Calculated properties

LiFeO2 (P63mc) was studied in DFT (PBE) (remark: not the ground state), where its volume per atom equals 9.4 Å^3/atom. Pb2ZrNbO6 (P4mm) was studied in SevenNet-0 (machine-learned potential), where its volume per atom equals 14.6 Å^3/atom.